methylated amorphous SiO2 (a model of SiOCH), with 2.8 Si-CH3 and 1.4 OH per nm², carrying the product of O-H* + Ru(C6H6)(chd) → O-Ru(C6H6)(chd·H)*, reaction Ru(C6H6)(chd·H)* + H2 → Ru(chd·H)(H2)* + C6H6 (with further changes of bonds), 1.45 nm² cell, gas at 10 Pa
functional: transition-state theory on HSE06-D3(BJ)//r2SCAN+rVV10
remark: not checked against measurements; a lower path may exist; one patch of a glass that a learned potential made; the slab may have a lower form
Arrhenius activation energy of the reaction from the adsorbed state at 250 °C: 1.05 eV
log10 of the surface reaction rate constant relative to the adsorbed state, k in s⁻¹, T = 250 °C: 2.1
lg of the reactive collision probability at the surface at 250 °C: -10.8

non-crystalline Si3N4 with 4.3 surface NH2 and 4.3 surface NH per square nanometer, reaction phenol → OPh* + H* (by O-H scission, opening one of the surface's Si-N bonds), at a gas pressure of 10 Pa, in a 1.16 nm² simulation cell
functional: transition-state theory on optB88-vdW//r2SCAN+rVV10
remark: r2SCAN+rVV10 missed its lab check on sticking probabilities; its edge-sharing tetrahedra may be unusually reactive; one patch of a glass that a learned potential made; the slab has a lower form
Arrhenius activation energy of the reaction from the adsorbed state at 250 °C: 1.18 eV
log10 of the surface reaction rate constant relative to the adsorbed state, k in s⁻¹, T = 250 °C: 1.3
log10(k_−1/s⁻¹) for the reverse step at 250 °C: -2.1
log10 of the forward rate per site in s⁻¹ at 250 °C, ignoring the reverse reaction: -1.8

clean (110) facet of W, reaction Hf(OiPr)4 → Hf(OiPr)3* + OiPr* (Hf(OiPr)4 = tetraisopropoxohafnium) at a full inhibitor layer of aniline (bound by aniline → C6H6N* + ½ H2; 2.0 per nm²), less one molecule per cell,, at a gas pressure of 10 Pa, in a 1.48 nm² simulation cell
functional: transition-state theory on optB88-vdW//r2SCAN+rVV10
remark: not checked against measurements; an unconfirmed saddle; with estimated vibrations
Arrhenius activation energy of the reaction from the adsorbed state at 250 °C: 0.64 eV
log10 of the surface reaction rate constant relative to the adsorbed state, k in s⁻¹, T = 250 °C: 6.9
log10(k_−1/s⁻¹) for the reverse step at 250 °C: 12.4
log10 of the forward rate per site in s⁻¹ at 250 °C, ignoring the reverse reaction: 4.1

clean (0001) facet of Ru, reaction HfI4 → HfI4* (between the inhibitors) at a full inhibitor layer of bis(dimethylamino)dimethylsilane (bound by SiMe2(NMe2)2 → SiC6H17N2* + ½ H2; 1.9 per nm²), at a gas pressure of 10 Pa, in a 1.57 nm² simulation cell
functional: transition-state theory on optB88-vdW//r2SCAN+rVV10
remark: not checked against measurements; from a constrained structure, not a true saddle; the inhibitors move aside, over an unknown barrier; the top may be a constrained point on the way into the layer; with estimated vibrations
Arrhenius activation energy of the reaction from the adsorbed state at 250 °C: 0.98 eV
log10 of the surface reaction rate constant relative to the adsorbed state, k in s⁻¹, T = 250 °C: 3.3
log10(k_−1/s⁻¹) for the reverse step at 250 °C: -10.7
lg of the reactive collision probability at the surface at 250 °C: -9.5

OH-terminated amorphous HfO2 (6.7 OH nm⁻²), reaction [C4H10O3P]H* + Hf(OtBu)4 → [C4H10O3P]Hf(OtBu)3* + tBuOH (Hf(OtBu)4 = tetrakis(tert-butoxo)hafnium) at a full inhibitor layer of butylphosphonic acid (bound by BuPO3H2 + OH* → PC4H10O3* + H2O; 3.3 per nm²), at a gas pressure of 10 Pa, in a 1.19 nm² simulation cell
functional: transition-state theory on optB88-vdW//r2SCAN+rVV10
remark: not checked against measurements; crowded by its periodic images; one patch of a glass that a learned potential made; with estimated vibrations
Arrhenius activation energy of the reaction from the adsorbed state at 250 °C: 1.41 eV
log10 of the surface reaction rate constant relative to the adsorbed state, k in s⁻¹, T = 250 °C: -3.2

OH-terminated amorphous Al2O3 (7.2 OH nm⁻²), reaction acetone → acetone* (bound by its C and its O), at a gas pressure of 10 Pa, in a 1.11 nm² simulation cell
functional: transition-state theory on ωB97M-V//r2SCAN+rVV10
remark: r2SCAN+rVV10 missed its lab check on sticking probabilities; a lower path may exist; includes a surface proton's move; one patch of a glass that a learned potential made; the slab has a lower form
Arrhenius activation energy of the reaction from the adsorbed state at 250 °C: 1.18 eV
log10 of the surface reaction rate constant relative to the adsorbed state, k in s⁻¹, T = 250 °C: 0.6
log10 of the forward rate per site in s⁻¹ at 250 °C, ignoring the reverse reaction: -3.0